| formula | symmetry | system | method | remark | total spin moment per cell [μ_B] | highest spin moment of any atom [μ_B] |
|---|---|---|---|---|---|---|
| CuAgAl2Se4 | I-4 | neutral vacant copper site (VCu), 32-atom host supercell | PBE+D3(BJ) | doubtful | 0.002 | 0.000 |
| ordered Mg0.5Cd0.5F2 | Cmmm | neutral vacant cadmium site (VCd), biaxial ε∥ = +1.5% on (010) ≡ {110}_tet, 24 atoms/cell | PBEsol | doubtful | 2 | 0.353 |